[r²SCAN+rVV10] Li₂Ta₄O₁₁ in R-3c: bulk modulus B0 = 172 GPa